Crystal & Symmetry & Case & Theory & Computed band gap [eV] \\
\hline
intermetallic ZrPdIn$_{2}$ & Cmcm, no. 63 & (010)-oriented surface, t$_{film}$ = 10.4 Å & HSE & 0.00 \\
HfSn$_{2}$S$_{2}$Te$_{4}$ & Cm, no. 8 & - & mTASK & 0.00 \\
Hf$_{2}$S$_{2}$SeTe & Pm, no. 6 & - & HSEsol & 0.26 \\
Sn3ReSe8 & Cm, #8 & - & LDA & 0.00 \\
Cs$_{2}$CaCl$_{2}$I$_{2}$ & I4/mmm, no. 139 & - & PBE0 & 6.06 \\
Sr2VN3 & C2/c & (001) surface, 12.2 Å film & HISS+SOC & 3.25 \\
Te$_{2}$As$_{2}$S & P-1, no. 2 & - & LDA & 0.15 \\
magnesium lead sulfide (MgPb$_{3}$S$_{4}$) & R-3m, no. 166 & (11-20)-oriented surface, t$_{film}$ = 4.0 Å & HISS & 3.33 \\
CdSbO2Cl & P21/m & (110) surface, 9.9 Å film & HSE & 3.54 \\
intermetallic TaMo$_{8}$ & I4/mmm, no. 139 & (110)-oriented surface, t$_{film}$ = 6.7 Å & HISS & 0.00 \\
intermetallic IrAl$_{3}$ & Pnma, no. 62 & (100)-oriented surface, t$_{film}$ = 10.6 Å & sX-LDA & 0.00 \\
In$_{8}$Ga$_{4}$Sb$_{5}$P$_{7}$ & C2, no. 5 & - & HISS+SOC & 0.79 \\
intermetallic Mg$_{3}$LaY$_{2}$Ir$_{3}$ & Amm2, no. 38 & - & HSE12 & 0.00 \\
NaICl$_{2}$ & P6$_{3}$/mmc, no. 194 & (11-20)-oriented surface, t$_{film}$ = 10.9 Å & HSEsol & 2.71 \\
defect wurtzite HC$_{2}$N$_{3}$ & - & - & LDA & 4.40 \\
intermetallic Hf$_{5}$MoRu$_{4}$ & P4/mmm, no. 123 & - & GGA-PBEsol & 0.00 \\